First-principles data

With r²SCAN, we obtain for YLuNi2In4 (space group Amm2) a mean nearest-neighbour (NN) distance of lutetium for a coordination number of 13 of 3.226 angstrom.